Crystal; Symmetry; System; Functional; Result
tetragonal Cl5MnRb3; No. 140; on the lattice of Cs3MnCl5; HISS; total magnetic moment per atom 0.6 Bohr magnetons per atom
monoclinic BrI2; No. 5; +1% uniaxial strain along [100]; rev-vdW-DF2; calculated energy band gap 1.0 eV